Computed values

| Crystal | Symmetry | Case | Functional | Result |
|---|---|---|---|---|
| NpOI | P4/nmm | - | LDA+U | largest atomic spin magnetic moment 4.022 μ_B |
| Nb3B2 | P4/mbm | Se substituting for B, 1 in 12 | HSE06 | substitution energy 1.44 eV |
| Zr2Sn | I4/mcm, #140 | (101) face, t_film = 4.4 Å | HISS | work function φ 3.88 eV |
| MgCdHf2Bi2 | Cmcm, #63 | - | PET-OMat-S (machine-learned potential) | E_f -0.14 eV/atom |